| crystal | space group | case | method | result |
|---|---|---|---|---|
| β-pyrochlore RbOs$_{2}$O$_{6}$ | - | +3% biaxial strain in (001), no Poisson relaxation | GGA-PBEsol | average DOS within approximately ±0.4 eV of the Fermi level 0.641 states/eV per atom; strain energy per atom 24.28 meV/atom; average in-plane stress (tensile positive) 8.646 GPa |
| Bi2 Sb1 Se3 | #156 | in the unit cell of Bi$_{2}$SbTe$_{3}$ | WC | average DOS within approximately ±0.4 eV of the Fermi level 0.146 states/eV per atom |
| Hf1 Re3 V1 Zr1 | #186 | (0001) in-plane biaxial strain of +1.5% | LDA | average DOS within approximately ±0.4 eV of the Fermi level 0.810 states/eV per atom |
| Hf1 O8 Ti2 W1 | #8 | +1.5% strain applied along the [010] axis | GGA-PBEsol | average DOS within approximately ±0.4 eV of the Fermi level 0.326 states/eV per atom; strain energy per atom 2.449 meV/atom; uniaxial stress (+ tensile, − compressive) 4.596 GPa |
| ordered Hf$_{0.2}$Ti$_{0.8}$Se$_{2}$ | #164 | -0.75% strain applied along the [1-100] axis | optB88-vdW | average DOS within approximately ±0.4 eV of the Fermi level 0.287 states/eV per atom |
| Bi2 Se1 | #164 | - | PBE+D3(BJ) | average DOS within approximately ±0.4 eV of the Fermi level 0.420 states/eV per atom |
| Se6 Si1 W6 Zn1 | #174 | +0.75% strain applied along the [0001] axis | GGA-PBE | average DOS within approximately ±0.4 eV of the Fermi level 0.319 states/eV per atom; strain energy per atom 0.815 meV/atom; uniaxial stress (+ tensile, − compressive) 1.932 GPa |
| ordered Ta$_{0.25}$Nb$_{0.75}$Se$_{2}$ | #12 | at a pressure of 5 GPa | LDA | average DOS within approximately ±0.4 eV of the Fermi level 0.668 states/eV per atom |
| Co4GeSi3 | P21 | +1.5% uniaxial strain along [001] | GGA-PBE | average DOS within approximately ±0.4 eV of the Fermi level 0.386 states/eV per atom |
| Ag3 In1 O2 | #64 | - | LDA | average DOS within approximately ±0.4 eV of the Fermi level 0.139 states/eV per atom |
| S5 Ta1 V1 | #10 | - | r2SCAN+rVV10 | average DOS within approximately ±0.4 eV of the Fermi level 0.430 states/eV per atom |
| Ta5NbN6 | Cm | +1% biaxial strain in the (010) plane, other dimensions held | r²SCAN | average DOS within approximately ±0.4 eV of the Fermi level 0.104 states/eV per atom; strain energy per atom 5.092 meV/atom; average in-plane stress (tensile positive) 7.395 GPa |